We ran HSE06 on r2SCAN geometries on an In atom (bonded to 6 O; 3.90 Å from the defect) at an O vacancy holding one H (charge -1; as H on metal; the missing O was bonded to 3 In and 1 Ga; nearest metals Ga at 1.7 Å, In at 2.0 Å, In at 2.4 Å, In at 2.7 Å and In at 2.9 Å) in In-Ga-O in the amorphous phase (In:Ga at. ratio 1:1) (remark: such values missed their lab check, which had only other elements; a learned potential made the glass; the structure isn't a minimum in HSE06; it may ionize in a larger cell; metals trap two of the electrons, and in HSE06 such forms are almost never as stable as charge +1; the sign means little, as η is near 1) and found that its quadrupole coupling C_Q of ¹¹⁵In is -208 MHz.